DFT results

bare (10-10)-oriented β-Si3N4 surface, surface Si atom (bonded to 3 N, and to Ru of the adsorbate; 0.5 Å above the adsorbate-free surface's top heavy atom) beside intact adsorbed RuCp2, surface coverage 0.76 nm⁻²; HSE06 ΔSCF on r2SCAN+rVV10 geometries (remark: its lab check passed, but had no case like this); core-level Si 2p3/2 binding energy (from the vacuum level of the adsorbate-free surface, calibrated to one measured line): 107.55 eV; core-level Si 2p3/2 binding-energy shift (relative to the substrate's own line): 0.12 eV
Si0.5Ge0.5(100) with every Si–Ge dimer saturated by OH (on Si) and H (on Ge), adjacent dimers in a row oppositely oriented, surface Si atom (bonded to O and 2 Si, and to F of the adsorbate; 1.6 Å below the adsorbate-free surface's top heavy atom) beside reacted MoF6 (split into F5Mo (on Ge) and F (on Si)), surface coverage 0.82 nm⁻²; PBEsol ΔSCF on r2SCAN+rVV10 geometries (remark: its lab check passed, but had no case like this; one random arrangement of the alloy; other products may be lower); core-level Si 2p3/2 binding energy (from the vacuum level of the adsorbate-free surface, calibrated to one measured line): 105.46 eV; core-level Si 2p3/2 binding-energy shift (relative to the substrate's own line): 1.70 eV